First-principles data

Q: What does DFT-r2SCAN give for an O atom (bonded to 2 In and 2 Zn at 2.07 to 2.17 Å) in amorphous InGaZnO4 of low density (5.53 g/cm³) (defect-free, quenched sample 5) (remark: such values missed their lab check; a learned potential made the glass)?
A: The quadrupole coupling C_Q of ¹⁷O is 4.34 MHz and the field-gradient asymmetry η is 0.46.